Crystal & Case & Method & Remark & Result \\
\hline
the reaction CH3CH2I* → CH2CH2I* + H* on Mo(110) precovered with 1.7 PhEt per nm² & 1.75 nm² cell, PhEt: ethylbenzene & rev-vdW-DF2 & this method missed its lab check on clean surfaces' barriers; the layer rearranges into a higher form than its reference, and a lower one may exist; the search may have missed a lower arrangement of the layer; the saddle is mainly another motion than the bond's breaking; a reactant or product has no intact minimum; further bonds break past the saddle & forward barrier E$_{a}$,fwd, referenced to the adsorbed reactant 0.26 eV \\
reaction Rh(C2H4)2(acac)* → Rh(C2H4)(acac)* + C2H4* on Rh(211) precovered with 5.6 CH3 per nm² & 1.78 nm² cell, acac: acetylacetonate & RPBE//rev-vdW-DF2 & DFT didn't follow the whole path; the reactant is unbound in this method, so this means little & forward barrier E$_{a}$,fwd, referenced to the adsorbed reactant 0.45 eV \\
the reaction CH3OH* → CH3O* + H* on Ru(0001) precovered with 2.5 acac per nm² & 1.59 nm² cell, acac: acetylacetonate & rev-vdW-DF2 & this method missed its lab check on clean surfaces' barriers & forward barrier E$_{a}$,fwd, referenced to the adsorbed reactant 0.60 eV; reverse barrier referenced to the products adsorbed separately 1.06 eV \\
elementary step cyclo[C(CH$_{2}$CH$_{3}$)(SiI$_{2}$)CHCHCHCH]* → cyclo[C(CH$_{2}$CH$_{3}$)(SiI)CHCHCHCH]* + I* on NiSi(010) with mixed Ni/Si termination (lattice setting b < a < c) & - & rev-vdW-DF2 & this method missed its lab check & forward barrier E$_{a}$,fwd, referenced to the adsorbed reactant 0.26 eV \\
(CH3)2NNH2* → N(CH3)2* + NH2* on CH2CHCH2-precovered Ir(111) (2.9 CH2CHCH2/nm²) & slab cell with a surface area of 1.03 nm² & r2SCAN+rVV10//rev-vdW-DF2 & the same calculation in rev-vdW-DF2 missed its lab check on clean surfaces' barriers; the layer rearranges into a higher form than its reference, and a lower one may exist & forward barrier E$_{a}$,fwd, referenced to the adsorbed reactant 0.27 eV; ΔE$_{TS}$ relative to the clean surface (gas-phase reference for both) 0.80 eV \\
reaction Al(CH3CH(CH2)CH3)2(iPr-amd)* → Al(CH3CH(CH2)CH3)2* + iPr-amd* on Al/Cu-terminated θ-CuAl2(101) & iPr-amd: N,N'-diisopropylacetamidinate & optB88-vdW//rev-vdW-DF2 & the same calculation in rev-vdW-DF2 missed its lab check; the surface itself rearranges & forward barrier E$_{a}$,fwd, referenced to the adsorbed reactant 0.41 eV; transition-state level on the energy profile, with the gas-phase reactant as zero -0.97 eV \\
cyclo[CH$_{2}$CH$_{2}$CH$_{2}$CH$_{2}$CH$_{2}$CH$_{2}$CHCH]* → cyclo[CH$_{2}$CH$_{2}$CH$_{2}$CHCH$_{2}$CH$_{2}$CHCH]* + H* on the Al/Cu-terminated η2-CuAl(001) surface (axes b < c < a) & - & RPBE//rev-vdW-DF2 & - & forward barrier E$_{a}$,fwd, referenced to the adsorbed reactant 2.17 eV; transition-state level on the energy profile, with the gas-phase reactant as zero 1.88 eV \\
H atom transfer from adsorbed CH$_{2}$N to the Al-terminated NiAl(100) surface, leaving HCN* & - & rev-vdW-DF2 & this method missed its lab check; the barrier may be too low, as DFT didn't follow the whole path & forward barrier E$_{a}$,fwd, referenced to the adsorbed reactant 0.68 eV \\